B2GP-PLYP-D3(BJ)//ωB97X-D3(BJ) predicts that the dissociation of AlHBr2 into AlBr2 and H in the gas phase (remark: not checked against measurements) has a D_0 of 3.39 eV.

transition-state theory on rev-vdW-DF2//r2SCAN+rVV10 predicts that the reaction [C2H3O2]* + Hf(MeCp)2Me2 → Me* + [C2H3O2]Hf(MeCp)2Me* (Hf(MeCp)2Me2 = dimethylbis(methylcyclopentadienyl)hafnium) at a full inhibitor layer of acetic acid (bound by AcOH + OH* → C2H3O2* + H2O; 6.7 per nm²) on amorphous HfO2 surface with an OH density of 6.7 nm⁻² (1.19 nm² periodic slab, gas held at 10 Pa) (remark: not checked against measurements; from a constrained structure, not a true saddle; one patch of a glass that a learned potential made; with estimated vibrations) has an Arrhenius activation energy at 250 °C, relative to the adsorbed state of 2.11 eV, a base-10 logarithm of the unimolecular rate constant from the adsorbed state in s⁻¹ at 250 °C of -9.0 and a log10 of the forward turnover frequency in s⁻¹ at 250 °C, neglecting the reverse reaction of -17.3.

r2SCAN with a full core hole predicts that an O atom (neighbours Zn at 1.97 Å (which has 4 O), In at 2.17 Å (5 O), In at 2.25 Å (6 O), In at 2.33 Å (6 O)) in amorphous mixed oxide of indium, gallium and zinc in the atomic proportions 4:1:1 (pristine, quenched model 1, 1 eV broadening, energies calibrated against the measured ZnO peak) (remark: not checked against measurements; a learned potential made the glass) has an oxygen K-edge photoabsorption cross section at peak 1 of 4 of 1.03 Mb, a σ_abs at O K-edge peak 2 of 4 of 0.88 Mb, an absolute height of the 3rd of 4 oxygen K-edge absorption peaks of 0.53 Mb and an O K-edge absorption cross section at the 4th of 4 peaks of 0.38 Mb.

r2SCAN predicts that an In atom (bonded to 5 O; 3.73 Å from the defect) at an O vacancy (charge 0; the missing O was bonded to 2 Ga and 1 Zn; nearest metals Ga at 1.5 Å, Ga at 1.6 Å, Zn at 2.1 Å, Zn at 3.4 Å and Ga at 3.5 Å) in amorphous In-Ga-Zn oxide (In:Ga:Zn = 1:2:1) (remark: not checked against measurements; a learned potential made the glass; with the core hole its sign may differ) has an In 1s binding energy shift in the initial-state approximation, relative to the In mean in the pristine film of 0.02 eV and an In 1s binding energy shift in the initial-state approximation, relative to the same atom without the defect of 0.06 eV.

CCSD(T)//ωB97X-D3(BJ) predicts that the gas-phase ion-pair dissociation e⁻ + SiFClBr → SiClBr⁺ + F⁻ + e⁻ (remark: not checked against measurements) has a thermodynamic threshold energy at 0 K of 10.72 eV.

DD-RSH-CAM predicts that a La-for-Al substitution (La_{Al}) in ordered In0.125Al0.875N (Cm, no. 8) (ordered-alloy cell, site 2a, N coordination number 4, mean interatomic distance to these N atoms 1.91 Å) (remark: a charge may not be stable) has a FWHM at room temperature of the luminescence from electron capture by a centre of charge +1 of 0.57 eV.

HSE06 at r2SCAN's lattice predicts that Ge on Si's site next to N on Si's site in diamond cubic Si (Fd-3m) (charge 0, C3v symmetry, local vibrational mode: the only one, 2-fold degenerate) has a harmonic vibrational frequency (64-site supercell, single k-point) of 669 cm^-1.

scalar-relativistic CCSD(T) predicts that an isolated system of one neutral iron atom and one neutral thallium atom (ΔE = E_pair − ΣE_atom, lowest electronic state identified) (remark: not checked against measurements) has an interatomic potential at 0.8 Å of 462.4 eV.

PBEsol predicts that orthorhombic Pca2_1 Hf0.5Zr0.5O2 with La and Ti on 12.5% and 6.25% of the cation sites and compensating V_O on 3.12% of the O sites (zero pressure, single Hf13Zr13La4Ti2O62 SQS realization, uniform (no nucleation or domain walls) switching via Pbcm with through-plane O displacement past the cations) (remark: not checked against measurements; includes an atom's hop to another site) has a polarisation switching barrier of 175.7 meV per formula unit, an energy difference between the reversed and initial states at fixed dopant positions of 16.7 meV per formula unit and a half of the polarisation reversal 2P_s along the c-axis of 75.0 μC/cm2.

PBE0-D3(BJ)//ωB97X-D3(BJ) predicts that the gas-phase DEA reaction TaCl4(OCH2CF3) + e⁻ → TaCl3(OCH2CF3) + Cl⁻ (remark: not checked against measurements) has a thermodynamic threshold energy at 0 K of 0.35 eV.

B3LYP-D4/C-PCM gives Si-H bond cleavage in Si(GeH3)3-H (SiGe cluster model) by aqueous HF (3 additional explicit water molecules, 1 M etchant, associative mechanism) (remark: this method missed its lab check) a rise in G at 25 °C evaluated between the same two points as the ωB97M-V barrier of 98.6 kJ/mol.

ωB97M-V//ωB97X-D3(BJ) gives the gas-phase dissociation SiMe3(dmp)⁺ (rearranged) → SiMe3⁺ + dmp (dmp: 3-dimethylaminopropyl) (remark: not checked against measurements) a dissociation energy D_0 of 2.70 eV.

HSE06 ΔSCF on r2SCAN geometries gives an In atom (with a share of the trapped electrons; neighbours O at 2.13, 2.15, 2.19 and 2.31 Å; nearest metal Zn at 2.72 Å; 4.12 Å from the defect) at interstitial H (charge -1; as a hydroxyl; nearest metals Zn at 2.5 Å, In at 2.6 Å, Zn at 2.6 Å, Zn at 2.9 Å and Zn at 3.0 Å) in amorphous mixed oxide of indium, gallium and zinc in the atomic proportions 1:1:2 (remark: not checked against measurements; a learned potential made the glass; it may ionize in a larger cell; metals trap two of the electrons, and in HSE06 such forms are almost never as stable as charge +1; includes a lasting rearrangement of the glass; without the cell's charged background, about 0.2 eV higher per unit of positive charge) a core-electron binding energy shift ΔCEBE of In 3d from the In mean in the defect-free film of -0.76 eV.

transition-state theory on optB88-vdW//r2SCAN+rVV10 predicts that the reaction Hf(NEtMe)4 → C12H31HfN4* + H* (by C-H scission; Hf(NEtMe)4 = tetrakis(ethylmethylamido)hafnium) at a full inhibitor layer of (dimethylamino)trimethylsilane (bound by SiMe3(NMe2) → SiC5H14N* + ½ H2; 2.0 per nm²) on bare W(110) (1.48 nm² cell, gas at 10 Pa) (remark: not checked against measurements; assumes that the H is carried off; its electronic state is in doubt; the inhibitors move aside, over an unknown barrier; with estimated vibrations) has a log10 of net reaction events per site per second at 150 °C, disregarding competing reactions of -10.2, a log10 of net reaction events per site per second at 250 °C, disregarding competing reactions of -9.7 and a log10 of net reaction events per site per second at 350 °C, disregarding competing reactions of -9.2.

PBEsol on r2SCAN geometries gives amorphous SiBCN with 8% H and one added Ru atom (0 charge state, average over supercells) (remark: not checked against measurements; the glass is a bond-switching model; the guest binds to a flaw of the glass in some cells; a saddle is unconfirmed; may be too low, as a lower state was found) an effective migration barrier over 10 Å, measured from the lowest site of 3.96 eV.

RPBE//rev-vdW-DF2 gives the reaction SiCl2CH3* → SiClCH3* + Cl* on Ir(111) a reaction barrier measured from the adsorbed reactant of 0.47 eV.

r2SCAN+rVV10 gives the etch step *GaCl + *N + HF(g) + HF(g) → *GaCl-F + *N-H + HF(g) (HF splitting its H-F bond over GaCl and N, with a second HF as the proton's relay) on GaN(0001), with three Cl for every four top Ga atoms (at a site where one N atom starts bonded to Ga at 1.93, Ga at 1.94, Ga at 1.95, Ga at 1.98 Å, 1.05 nm² cell) (remark: other bonds change too; the polar slab has an unscreened field) a zero-point correction to the co-adsorption energy of both molecules before reaction of 0.08 eV.

optB88-vdW//r2SCAN+rVV10 predicts that the reaction Mo-[C3H7Si]* + MoO2Cl2 → Mo-MoOCl2(O[C3H7Si])* at a full inhibitor layer of trichloro(propyl)silane (bound by Si(nPr)Cl3 → SiC3H7* + 3 Cl*; 2.0 per nm²) on clean Mo(110) (slab cell with a surface area of 1.54 nm²) (remark: not checked against measurements) has a ΔEr for forming the adsorbed products from the non-interacting reactants of -1.30 eV.

B2GP-PLYP-D3(BJ)//ωB97X-D3(BJ) predicts that the gas-phase dissociative electron attachment e⁻ + Al(SiMe3)Cl2 → Al(SiMe3)Cl⁻ + Cl (remark: not checked against measurements) has a thermodynamic threshold energy at 0 K of 3.50 eV.

HSE06 on r2SCAN geometries gives a Zn atom (bonded to 3 O and 1 H; to 4 O without the defect; 1.76 Å from the defect) at interstitial H (charge -1; as H on metal; nearest metals Zn at 1.7 Å, Zn at 1.8 Å, In at 2.7 Å, Zn at 2.7 Å and Zn at 2.9 Å) in amorphous In-Zn-O with In:Zn = 1:3 (remark: such values missed their lab check; a learned potential made the glass; usually not the lowest form at this charge) a nuclear quadrupole coupling constant C_Q of ⁶⁷Zn of 19.2 MHz.

r2SCAN molecular dynamics gives the recoil ejection of F from the surface of α-cristobalite SiO2(101) with 4.9 F per nm² (kick along the outward normal to the F atom, which has 1 F-Si bond to the surface and is outermost, 1.63 nm² cell at 0 K, one trajectory after a recoil of 8.315 eV) a F_restoring on F at t = 6.14 fs of 5.16 eV/Å, a F_restoring on F at t = 13.64 fs of 4.10 eV/Å, a F_restoring on F at t = 23.45 fs of 2.31 eV/Å, a F_restoring on F at t = 33.95 fs of 1.17 eV/Å, a F_restoring on F at t = 49.29 fs of 0.64 eV/Å and a F_restoring on F at t = 66.99 fs of 0.32 eV/Å.

r2SCAN predicts that a Zn atom (bonded to 4 O; 3.13 Å from the defect) at an O vacancy holding two H (charge +2; as one H on metal and a hydroxyl; the missing O was bonded to 2 Ga and 1 Zn; nearest metals Ga at 1.8 Å, Ga at 1.9 Å, Zn at 2.1 Å, Ga at 2.5 Å and Ga at 3.7 Å) in amorphous mixed oxide of indium, gallium and zinc in the atomic proportions 2:1:1 (remark: such values missed their lab check; a learned potential made the glass) has a nuclear quadrupole coupling constant C_Q of ⁶⁷Zn of -28.2 MHz and a ηQ of 0.81.

HSE06 gives the P-vacancy pair (P_{Ge}–V_{Si}) in zinc blende Si0.5Ge0.5 (ordered alloy, lowest-energy configuration for each charge state) (remark: not checked against measurements) an algebraically smallest eigenvalue of Pij, the elastic dipole tensor, in the +1 charge state with EF at the valence-band edge (positive if the crystal expands) of -14.2 eV, an intermediate principal double-force moment of the defect (elastic dipole, positive = expansive), charge +1, Fermi level at the top of the valence band of -13.1 eV and a P1 in the +1 charge state for EF = Ev (elastic dipole principal values ordered P1 ≥ P2 ≥ P3, positive for dilatation of the crystal) of 5.4 eV.

r2SCAN predicts that wurtzite-type Al0.67Sc0.33N with boron substituted on 8.33% of the cation sites (single-domain (0001) epitaxial film, 0% biaxial strain, alloy modeled by one Al28Sc16B4N48 SQS) (remark: not checked against measurements) has a piezoelectric coefficient e33 of 2.04 C m⁻², a piezoelectric coefficient e31 of -0.75 C m⁻², a piezoelectric coefficient e15 of -0.24 C m⁻² and an effective piezoelectric stress coefficient e31,f of a clamped film of -2.02 C m⁻².